crystal	case	theory	result
L12 Ni3Fe	(1 1 1) surface plane, 4.1 Å film	PET-OMat-S (machine-learned potential)	surface energy σ 2.05 J m⁻²
Al4InGaTe3Se3	freestanding sheet	GGA-PBEsol	ionisation energy 5.62 eV